Computed values

formula; space group; case; functional; remark; result
zinc-blende InP; F-43m; Ba on In's site, with the pure elements as reservoirs; r²SCAN+rVV10 with HSE06 band edges; "not converged with the cell's size; not checked against measurements"; "ΔH_f (E_F = E_VBM + E_g/2) 0.91 eV; defect charge state q (E_F at midgap) 0.00 e"
wurtzite CdSe; -; gadolinium atom occupying a cadmium lattice site (Gd_Cd), chemical potentials referenced to the elemental phases; rev-vdW-DF2 with HSE06 band edges; "the guest's 4f shell is frozen; not checked against measurements"; "ΔH_f (E_F = E_VBM + E_g/2) -2.60 eV; defect charge state q (E_F at midgap) 1 e"
ferroelectric LiNbO3; R3c; Hf on Nb's site, with the pure elements as reservoirs; hybrid DFT (HSE06); "a hybrid suits this metal reservoir poorly; not checked against measurements"; "ΔH_f (E_F = E_VBM + E_g/2) -0.86 eV; defect charge state q (E_F at midgap) -1 e; formation energy in the +3 charge state with the Fermi level at the valence band maximum -3.13 eV; formation energy in the -1 charge state with the Fermi level at the valence band maximum 1.76 eV"
Ge; -; arsenic interstitial (Asᵢ), chemical potentials referenced to the elemental phases; hybrid DFT (HSE06); "an unsure finite-size correction; a lower state may be missing; not checked against measurements"; "ΔH_f (E_F = E_VBM + E_g/2) 3.82 eV; defect charge state q (E_F at midgap) 1 e; formation energy in the +1 charge state with the Fermi level at the valence band maximum 3.44 eV; formation energy in the -1 charge state with the Fermi level at the valence band maximum 4.30 eV"
m-ZrO₂; -; argon interstitial (Arᵢ), chemical potentials referenced to the elemental phases; rev-vdW-DF2 with HSE06 band edges; "a lower state may be missing; not checked against measurements"; "ΔH_f (E_F = E_VBM + E_g/2) 5.89 eV; defect charge state q (E_F at midgap) 0.00 e"
monoclinic HfO2; P21/c; vanadium (V, which isn't a vacancy) on Hf's site, with the pure elements as reservoirs; r²SCAN with HSE06 band edges; not checked against measurements; "ΔH_f (E_F = E_VBM + E_g/2) 4.30 eV; defect charge state q (E_F at midgap) -1 e"
beta-Ga₂O₃; C2/m; lithium interstitial (Liᵢ), chemical potentials referenced to the elemental phases; hybrid DFT (HSE06); "a lower state may be missing; not checked against measurements"; "ΔH_f (E_F = E_VBM + E_g/2) -1.72 eV; defect charge state q (E_F at midgap) 1 e; formation energy in the +1 charge state with the Fermi level at the valence band maximum -3.83 eV"
rhombohedral TiBaO₃; -; carbon interstitial (Cᵢ), chemical potentials referenced to the elemental phases; r²SCAN with HSE06 band edges; "a lower state may be missing; not checked against measurements"; "ΔH_f (E_F = E_VBM + E_g/2) 1.87 eV; defect charge state q (E_F at midgap) 4 e"
GeSi3; P-4m2; interstitial Mn, an ordered alloy, with the pure elements as reservoirs; rev-vdW-DF2 with HSE06 band edges; "a lower state may be missing; not checked against measurements"; "ΔH_f (E_F = E_VBM + E_g/2) 1.74 eV; defect charge state q (E_F at midgap) 1 e"
Si2ON2; Cmc21; interstitial H, with the pure elements as reservoirs; rev-vdW-DF2 with HSE06 band edges; "a lower state may be missing; not checked against measurements"; "ΔH_f (E_F = E_VBM + E_g/2) 1.40 eV; defect charge state q (E_F at midgap) 1 e"
B₄C; Cm; silicon interstitial (Siᵢ), chemical potentials referenced to the elemental phases; hybrid DFT (HSE06); "a lower state may be missing; the guest may have taken a host atom's site; not checked against measurements"; "ΔH_f (E_F = E_VBM + E_g/2) 6.05 eV; defect charge state q (E_F at midgap) 0.00 e; formation energy in the 0 charge state with the Fermi level at the valence band maximum 6.05 eV; formation energy in the -2 charge state with the Fermi level at the valence band maximum 10.89 eV"
rhombohedral Sb2Te3; R-3m; S on Te's site, on the 6c site with 3 Sb neighbours at a mean 3.00 Å, with the pure elements as reservoirs; r²SCAN+rVV10 with HSE06 band edges; "an unsure finite-size correction; not checked against measurements"; "ΔH_f (E_F = E_VBM + E_g/2) 0.05 eV; defect charge state q (E_F at midgap) 0.00 e"
cuprite (Cu₂O); -; hydrogen interstitial (Hᵢ), chemical potentials referenced to the elemental phases; rev-vdW-DF2 with HSE06 band edges; not checked against measurements; "ΔH_f (E_F = E_VBM + E_g/2) 1.06 eV; defect charge state q (E_F at midgap) 0.00 e"
CuAu-I AlGaAs₂; -; molybdenum interstitial (Moᵢ), chemically ordered alloy, elemental reservoirs (Δμ_i = 0 for all species); rev-vdW-DF2 with HSE06 band edges; "a lower state may be missing; not checked against measurements"; "ΔH_f (E_F = E_VBM + E_g/2) 3.27 eV; defect charge state q (E_F at midgap) 0.00 e"
Si; -; substitutional palladium (Pd_Si), chemical potentials referenced to the elemental phases; r²SCAN with HSE06 band edges; not checked against measurements; "ΔH_f (E_F = E_VBM + E_g/2) 1.21 eV; defect charge state q (E_F at midgap) 0.00 e"
ZnTe; F-43m; Zr on Zn's site, with the pure elements as reservoirs; rev-vdW-DF2 with HSE06 band edges; not checked against measurements; "ΔH_f (E_F = E_VBM + E_g/2) 1.31 eV; defect charge state q (E_F at midgap) 1 e"
h-BN; P63/mmc; interstitial As, with the pure elements as reservoirs; r²SCAN+rVV10 with HSE06 band edges; "a lower state may be missing; not checked against measurements"; "ΔH_f (E_F = E_VBM + E_g/2) 5.80 eV; defect charge state q (E_F at midgap) 0.00 e"
ZrHfO₄; P2₁; antimony atom occupying a zirconium lattice site (Sb_Zr), chemically ordered alloy, elemental reservoirs (Δμ_i = 0 for all species); rev-vdW-DF2 with HSE06 band edges; not checked against measurements; "ΔH_f (E_F = E_VBM + E_g/2) 7.33 eV; defect charge state q (E_F at midgap) 1 e"
InAs; -; silver atom occupying an indium lattice site (Ag_In), chemical potentials referenced to the elemental phases; rev-vdW-DF2 with HSE06 band edges; not checked against measurements; "ΔH_f (E_F = E_VBM + E_g/2) 2.27 eV; defect charge state q (E_F at midgap) -1 e"
ZnInGaO4; R3m; Ir on Ga's site, with the pure elements as reservoirs; rev-vdW-DF2 with HSE06 band edges; not checked against measurements; "ΔH_f (E_F = E_VBM + E_g/2) 5.45 eV; defect charge state q (E_F at midgap) 1 e"
GaSb; -; silicon atom occupying an antimony lattice site (Si_Sb), chemical potentials referenced to the elemental phases; r²SCAN+rVV10 with HSE06 band edges; "an unsure finite-size correction; not checked against measurements"; "ΔH_f (E_F = E_VBM + E_g/2) 0.52 eV; defect charge state q (E_F at midgap) -1 e"
t-Te; -; substitutional antimony (Sb_Te), chemical potentials referenced to the elemental phases; hybrid DFT (HSE06); "an unsure finite-size correction; not checked against measurements"; "ΔH_f (E_F = E_VBM + E_g/2) 0.07 eV; defect charge state q (E_F at midgap) -1 e; formation energy in the -1 charge state with the Fermi level at the valence band maximum 0.43 eV"
alpha-SnO; -; tungsten atom occupying a tin lattice site (W_Sn), chemical potentials referenced to the elemental phases; hybrid DFT (HSE06); "an unsure finite-size correction; a hybrid suits this metal reservoir poorly; not checked against measurements"; "ΔH_f (E_F = E_VBM + E_g/2) 2.27 eV; defect charge state q (E_F at midgap) 2 e; formation energy in the +2 charge state with the Fermi level at the valence band maximum 1.93 eV"
rhombohedral YOF; -; phosphorus atom occupying an oxygen lattice site (P_O), chemical potentials referenced to the elemental phases; rev-vdW-DF2 with HSE06 band edges; not checked against measurements; "ΔH_f (E_F = E_VBM + E_g/2) 8.70 eV; defect charge state q (E_F at midgap) -1 e"
anatase TiO₂; I4₁/amd; gold atom occupying a titanium lattice site (Au_Ti), chemical potentials referenced to the elemental phases; rev-vdW-DF2 with HSE06 band edges; not checked against measurements; "ΔH_f (E_F = E_VBM + E_g/2) 11.17 eV; defect charge state q (E_F at midgap) 1 e"
2H-MoSe₂; -; phosphorus atom occupying a molybdenum lattice site (P_Mo), chemical potentials referenced to the elemental phases; hybrid DFT (HSE06); "a hybrid suits this metal reservoir poorly; not checked against measurements"; "ΔH_f (E_F = E_VBM + E_g/2) 4.49 eV; defect charge state q (E_F at midgap) -1 e; formation energy in the +1 charge state with the Fermi level at the valence band maximum 4.73 eV; formation energy in the 0 charge state with the Fermi level at the valence band maximum 4.73 eV; formation energy in the -1 charge state with the Fermi level at the valence band maximum 5.19 eV"
2H-WS2; P63/mmc; Mo on W's site, with the pure elements as reservoirs; r²SCAN+rVV10 with HSE06 band edges; not checked against measurements; "ΔH_f (E_F = E_VBM + E_g/2) -0.25 eV; defect charge state q (E_F at midgap) 0.00 e"
zincblende GeSi; F4̄3m; tantalum atom occupying a silicon lattice site (Ta_Si), chemical potentials referenced to the elemental phases; r²SCAN with HSE06 band edges; not checked against measurements; "ΔH_f (E_F = E_VBM + E_g/2) 3.67 eV; defect charge state q (E_F at midgap) 0.00 e"
B-Nb₂O₅; C2/c; tantalum interstitial (Taᵢ), chemical potentials referenced to the elemental phases; rev-vdW-DF2 with HSE06 band edges; "a lower state may be missing; an unsure finite-size correction; the guest may have taken a host atom's site; not checked against measurements"; "ΔH_f (E_F = E_VBM + E_g/2) -7.44 eV; defect charge state q (E_F at midgap) 5 e"
4H-SiC; P6₃mc; gold interstitial (Auᵢ), chemical potentials referenced to the elemental phases; rev-vdW-DF2 with HSE06 band edges; "a lower state may be missing; not checked against measurements"; "ΔH_f (E_F = E_VBM + E_g/2) 9.85 eV; defect charge state q (E_F at midgap) 1 e"
α-quartz GeO₂; P3₁21; chromium atom occupying a germanium lattice site (Cr_Ge), chemical potentials referenced to the elemental phases; r²SCAN with HSE06 band edges; not checked against measurements; "ΔH_f (E_F = E_VBM + E_g/2) -0.29 eV; defect charge state q (E_F at midgap) 0.00 e"
monoclinic As2Se3; P21/c; Br on Se's site, on the 4e site with 2 As neighbours at a mean 2.43 Å, with the pure elements as reservoirs; rev-vdW-DF2 with HSE06 band edges; not checked against measurements; "ΔH_f (E_F = E_VBM + E_g/2) 0.31 eV; defect charge state q (E_F at midgap) 1 e"